Simulation summary

r²SCAN gives LaAg2Al3 (space group P6/mmm) an E_f of -0.41 eV/atom.
r²SCAN+rVV10 predicts that C6H10Cu4I4N8S2 (space group P-1) has an E_f of 0.00 eV/atom.
r²SCAN+rVV10 predicts that HgH4TeO6 (space group Pna2_1) has an E_f of -0.99 eV/atom.
r²SCAN+rVV10 predicts that Rb2PaI2Br4 (space group I4/mmm) has an E_f of -1.73 eV/atom.